DFT results

## Sr2Pb in Fm-3m
HSE06 results
calculated least direct gap: 0.86 eV

## NaCr<sub>4</sub>O<sub>2</sub>N<sub>3</sub> in R-3m, double counting: following, kelvin: 600
PBEsol+DMFT at 600 K, paramagnetic results
paramagnet's gap by DMFT: 1.0 eV
paramagnet's largest lasting local moment along one axis by DMFT: 2.9 μB
largest instantaneous local moment along one axis by DMFT: 3.03 μB

## Li<sub>2</sub>SiS<sub>3</sub> in Cmc2<sub>1</sub>
diffusion Monte Carlo on cohesion (with LDA's fixed nodes) results
cohesive energy by diffusion Monte Carlo: 4.01 eV per atom

## Lu3Pd2Ga9 in Immm
r2SCAN results
volume: 17 Å³/atom

## TmMn<sub>6</sub>Ga<sub>2</sub>Sn<sub>4</sub> in P6/mmm
r2SCAN results
formation energy: -0.2 eV/atom

## NaCuFe2S4 in P1
r2SCAN results
largest atomic moment: 3.22 μB
magnetisation: 0.00 T
lead of parallel spins over the best other order: -514 meV per magnetic atom

## Cs<sub>4</sub>FeCr<sub>3</sub>O<sub>8</sub> in P-4
r²SCAN+U results
largest atomic moment: 3.66 μB
magnetisation: 0.16 T
size of the spin polarisation at Fermi level: 100 %
lead of parallel spins over the best other order: -105 meV per magnetic atom

## ReMnSi in P-62m
r2SCAN results
formation energy: -0.3 eV/atom

## ZnIn<sub>9</sub> in C2/m, without spin polarization
r2SCAN results
density: 7.24 g/cm³
cohesive energy: 2.27 eV/atom
states at Fermi level: 0.449 per eV per atom

## Cs<sub>3</sub>As<sub>7</sub> in R3
r²SCAN+rVV10 results
net magnetic moment: 0.0 μB/atom

## Ba<sub>3</sub>Fe<sub>2</sub>O<sub>6</sub> in I4/mmm
r²SCAN+U results
calculated band gap: 2.1 eV

## Cs2PbCdBr6 in Fm-3m
r²SCAN+rVV10 results
formation energy: -1.5 eV/atom

## NaLuO<sub>2</sub> in R-3m
G0W0 from r²SCAN (with r²SCAN's spin-orbit coupling added) results
calculated least direct gap by G0W0 with spin-orbit coupling: 6.29 eV
calculated excess of the least direct gap over the band gap by G0W0 with spin-orbit coupling: 0.00 eV

## Ac<sub>2</sub>Cu<sub>2</sub>O<sub>5</sub> in P4/mbm
r²SCAN linear response results
Curie-Weiss temperature by linear response: -164 K

## VF<sub>2</sub> in P2<sub>1</sub>2<sub>1</sub>2
r²SCAN+U+rVV10 results
spin polarisation of a current along its best direction: 0.0 %
largest altermagnetic splitting: 0.00 eV
mean altermagnetic splitting: 0.000 eV
lead of the best altermagnetic order over the best other: -0.5 meV per magnetic atom

## Rb4CoO2F3 in P21
r2SCAN results
density: 3.84 g/cm³
energy above competing phases: 80 meV/atom
cohesive energy: 3.82 eV/atom